Task: estimate the PBEsol result for Al diffusion along the Σ17 (530)[001] symmetric tilt grain boundary in bcc Mo (remark: the same calculation in r2SCAN missed its lab check).
Answer: E_seg relative to the most stable bulk Mo site (negative = bound) -0.11 eV

Q: What does PBEsol give for Ti diffusion along the coincidence interface of Mo(001) with TiN(001) (coincidence-site match of 8:9 surface cells, θ = 45°, TiN strain -0.7%, -0.7%) (remark: the same calculation in r2SCAN missed its lab check; an idealized interface)?
A: The E_seg relative to the most stable bulk Mo site (negative = bound) is -0.22 eV.